Calculated properties

Crystal & Symmetry & System & Method & Result \\
\hline
EuIr2Si2 & I4/mmm, tetragonal & - & PBEsol & E_f -1.03 eV atom⁻¹ \\
Sc8AlInBi2N4 & Imm2, orthorhombic & - & r2SCAN & ρ 5.889 g/cm3; mean distance to the closest neighbouring atom 2.450 Å; lattice constant a 3.321 Å; cell parameter along the b axis 28.84 Å; unit cell dimension c 5.744 Å; mean bond length at the In site for 12-fold coordination 3.203 Å \\
HgZn3S2Te2 & Cm & - & PBEsol & cell volume per atom 24.9 Å^3/atom \\
InAlPAs & P-4m2, tetragonal & neutral As on the P site, calculated in a cell of 32 atoms & HSE06 & calculated max. energy gap near EF 1.936 eV; calculated E_LUMO − E_HOMO 1.936 eV \\